r2SCAN predicts that AgCoSn (space group I4/mmm) (remark: doubtful) has an E_form of 0.3 eV per atom.